HSE06 hybrid DFT predicts that CaI3In (Pnma) has an atomic volume of 41.4 Å^3/atom.